compound	space group	system	theory	remark	result
cobalt monosilicide	P2₁3, cubic	free-standing wire, 0.78 nm across and running along [100],, 20 atoms/cell, cell formula Co₁₀Si₁₀, 300 K, I ∥ wire axis	r2SCAN	not checked against measurements; magnetic here, unlike the bulk, perhaps spuriously; functionals differ widely on its moments; another spin state competes; another spin state is nearly tied, and may conduct very differently; very sensitive to the Fermi level	ballistic conductance G with a rigid -0.2 eV shift of the Fermi level 1.78 G₀; ballistic conductance G with a rigid -0.1 eV shift of the Fermi level 1.25 G₀; ballistic conductance G with a rigid +0.1 eV shift of the Fermi level 2.04 G₀; ballistic conductance G with a rigid +0.2 eV shift of the Fermi level 1.12 G₀
Al₃Ni₂	P3̄m1, trigonal	free-standing wire, 0.47 nm across and running along [101̄0],, 9 atoms/cell, cell formula Al₅Ni₄, 300 K, I ∥ wire axis	PBEsol on rescaled r²SCAN geometries	not checked against measurements; partly reconstructed from the ideal cut; functionals differ widely on its moments; its moments gain little, and may vanish with more k-points	conductance in the ballistic limit 3.14 G₀; ballistic conductance per unit area 1.39 ×10¹⁵ S/m²; (G_bal/A)/(G_bal/A)_bulk 2.30; CRTA conductivity divided by the bulk value at identical τ 1.46
trimolybdenum silicide	Pm3̄n, cubic	free-standing wire, 0.87 nm across and running along [110],, 28 atoms/cell, cell formula Mo₂₁Si₇, 300 K, I ∥ wire axis	PBEsol on rescaled r²SCAN geometries	not checked against measurements	ballistic conductance G with a rigid -0.2 eV shift of the Fermi level 2.35 G₀; ballistic conductance G with a rigid -0.1 eV shift of the Fermi level 2.99 G₀; ballistic conductance G with a rigid +0.1 eV shift of the Fermi level 3.11 G₀; ballistic conductance G with a rigid +0.2 eV shift of the Fermi level 2.62 G₀
OsSi	Pm-3m	free-standing 1.52 nm diameter [100] nanowire, 42 atoms per repeat, as Os21Si21, 300 K, current along the wire	PBEsol + non-self-consistent spin-orbit coupling on rescaled r²SCAN geometries	not checked against measurements	conductance in the ballistic limit 13.9 G₀; ballistic conductance per unit area 0.593 ×10¹⁵ S/m²; (G_bal/A)/(G_bal/A)_bulk 1.67; CRTA conductivity divided by the bulk value at identical τ 0.848